Computed values

| Crystal | System | Method | Remark | C_Q(²H) [MHz] | Electric-field-gradient (EFG) asymmetry η |
|---|---|---|---|---|---|
| amorphous InGaZnO4 of low density (5.53 g/cm³) | H atom (neighbours Ga at 1.69 Å (which has 3 O), In at 1.92 Å (4 O); nearest O at 2.68 and 2.74 Å) at an O vacancy holding one H (charge -1; as H on metal; the missing O was bonded to 3 In and 1 Ga; nearest metals Zn at 1.4 Å, In at 1.8 Å, In at 2.3 Å, Ga at 3.0 Å and Ga at 3.5 Å) | HSE06 on r2SCAN geometries | such values missed their lab check, which had only other elements; a learned potential made the glass; metals trap two of the electrons, and in HSE06 such forms are almost never as stable as charge +1; includes a lasting rearrangement of the glass | 0.065 | 0.35 |
| In-Ga-Zn oxide (amorphous, 5:1:6 metal atomic ratio) | H atom (of a hydroxyl; nearest O at 0.971 and 1.92 Å; its O has Zn at 1.90 Å (which has 4 O), In at 2.34 Å (4 O)) at interstitial H (charge -1; as a hydroxyl; nearest metals Zn at 2.3 Å, Zn at 2.4 Å, In at 2.7 Å, In at 2.7 Å and In at 3.1 Å) | HSE06 on r2SCAN geometries | such values missed their lab check, which had only other elements; a learned potential made the glass; metals trap two of the electrons, and in HSE06 such forms are almost never as stable as charge +1; includes a lasting rearrangement of the glass | 0.276 | 0.06 |
| In-Ga-Zn oxide (amorphous, 2:1:1 metal atomic ratio) | H atom (of a hydroxyl; nearest O at 1.004 and 1.69 Å; its O has Ga at 1.87 Å (which has 4 O), Ga at 1.92 Å (5 O)) at an O vacancy holding two H (charge +2; as one H on metal and a hydroxyl; the missing O was bonded to 2 Ga and 1 Zn; nearest metals Ga at 1.8 Å, Ga at 1.9 Å, Zn at 2.1 Å, Ga at 2.5 Å and Ga at 3.7 Å) | r2SCAN | such values missed their lab check, which had only other elements; a learned potential made the glass | 0.187 | 0.09 |
| In-Ga-Zn oxide (amorphous, 3:1:2 metal atomic ratio) | H atom (neighbours Ga at 1.59 Å (which has 3 O), In at 2.29 Å (4 O); nearest O at 2.61 and 2.75 Å) at an O vacancy holding two H (charge 0; as two H on metals; the missing O was bonded to 2 In and 1 Ga; nearest metals Ga at 1.8 Å, In at 2.1 Å, In at 2.4 Å, Ga at 3.4 Å and Zn at 3.5 Å) | HSE06 on r2SCAN geometries | such values missed their lab check, which had only other elements; a learned potential made the glass | 0.072 | 0.19 |
| In-Ga-Zn oxide (amorphous, 2:2:1 metal atomic ratio) | H atom (of a hydroxyl; nearest O at 0.995 and 1.62 Å; its O has Zn at 1.91 Å (which has 4 O), Ga at 1.98 Å (5 O), Zn at 2.46 Å (5 O)) at interstitial H (charge -1; as a hydroxyl; nearest metals Zn at 2.3 Å, Zn at 2.4 Å, Ga at 2.7 Å, Zn at 2.7 Å and Ga at 2.7 Å) | r2SCAN | such values missed their lab check, which had only other elements; a learned potential made the glass; the structure isn't a minimum in HSE06; metals trap two of the electrons, and in HSE06 such forms are almost never as stable as charge +1 | 0.196 | 0.07 |
| amorphous In-Ga-Zn oxide (In:Ga:Zn = 1:1:4) | H atom (neighbours Zn at 1.67 Å (which has 4 O), Zn at 1.79 Å (4 O), Zn at 2.04 Å (4 O); nearest O at 2.36 and 2.39 Å) at an O vacancy holding one H (charge -1; as H on metal; the missing O was bonded to 1 In and 3 Zn; nearest metals Ga at 1.5 Å, In at 1.8 Å, Zn at 2.5 Å, Zn at 2.6 Å and Zn at 3.3 Å) | HSE06 on r2SCAN geometries | such values missed their lab check, which had only other elements; a learned potential made the glass; metals trap two of the electrons, and in HSE06 such forms are almost never as stable as charge +1 | 0.054 | 0.38 |
| amorphous In-Ga-Zn oxide (In:Ga:Zn = 1:2:1) | H atom (of a hydroxyl; nearest O at 0.970 and 2.34 Å; its O has Ga at 2.05 Å (which has 4 O), Zn at 2.07 Å (4 O), In at 2.28 Å (5 O)) at interstitial H (charge -1; as a hydroxyl; nearest metals Ga at 2.3 Å, Zn at 2.3 Å, In at 2.6 Å, Ga at 2.8 Å and Ga at 3.0 Å) | LAK on r2SCAN geometries | such values missed their lab check, which had only other elements; a learned potential made the glass; it may ionize in a larger cell; metals trap two of the electrons, and in HSE06 such forms are almost never as stable as charge +1 | 0.289 | 0.04 |
| amorphous Ga-Zn-O with Ga:Zn = 1:2 | H atom (of a hydroxyl; nearest O at 1.020 and 1.59 Å; its O has Ga at 1.87 Å (which has 3 O), Zn at 2.03 Å (4 O), Zn at 2.15 Å (4 O)) at an O vacancy holding two H (charge +2; as one H on metal and a hydroxyl; the missing O was bonded to 2 Ga and 1 Zn; nearest metals Ga at 1.8 Å, Ga at 1.9 Å, Zn at 2.3 Å, Zn at 2.7 Å and Zn at 3.6 Å) | LAK on r2SCAN geometries | such values missed their lab check, which had only other elements; a learned potential made the glass | 0.149 | 0.10 |
| amorphous In-Zn-O with In:Zn = 1:3 | H atom (neighbours Zn at 1.63 Å (which has 4 O), Zn at 1.80 Å (3 O), Zn at 1.83 Å (4 O); nearest O at 2.44 and 2.47 Å) at interstitial H (charge -1; as H on metal; nearest metals Zn at 1.6 Å, Zn at 1.8 Å, Zn at 1.8 Å, Zn at 2.5 Å and Zn at 3.3 Å) | LAK on r2SCAN geometries | such values missed their lab check, which had only other elements; a learned potential made the glass; usually not the lowest form at this charge | -0.049 | 0.35 |
| amorphous In-Zn-O with In:Zn = 1:2 | H atom (neighbours Zn at 1.68 Å (which has 3 O), Zn at 1.74 Å (4 O), In at 1.95 Å (3 O); nearest O at 2.49 and 2.65 Å) at an O vacancy holding two H (charge 0; as two H on metals; the missing O was bonded to 4 In; nearest metals In at 2.3 Å, In at 2.6 Å, In at 2.6 Å, In at 2.8 Å and Zn at 3.0 Å) | LAK on r2SCAN geometries | such values missed their lab check, which had only other elements; a learned potential made the glass | -0.057 | 0.22 |
| amorphous In-Ga-O with In:Ga = 1:1 | H atom (neighbours Ga at 1.58 Å (which has 3 O), In at 2.11 Å (3 O); nearest O at 2.58 and 2.68 Å) at an O vacancy holding one H (charge -1; as H on metal; the missing O was bonded to 2 In and 1 Ga; nearest metals Ga at 1.7 Å, In at 2.3 Å, In at 2.4 Å, Ga at 3.1 Å and In at 3.2 Å) | HSE06 on r2SCAN geometries | such values missed their lab check, which had only other elements; a learned potential made the glass; metals trap two of the electrons, and in HSE06 such forms are almost never as stable as charge +1 | 0.078 | 0.16 |
| In-Ga-Zn oxide (amorphous, 1:3:2 metal atomic ratio) | H atom (neighbours Ga at 1.65 Å (which has 3 O), Ga at 1.85 Å (3 O); nearest O at 2.70 and 2.74 Å) at an O vacancy holding one H (charge +1; as H on metal; the missing O was bonded to 3 Ga; nearest metals Ga at 1.7 Å, Ga at 2.0 Å, Ga at 2.2 Å, Ga at 3.5 Å and Ga at 3.5 Å) | r2SCAN | such values missed their lab check, which had only other elements; a learned potential made the glass | 0.061 | 0.42 |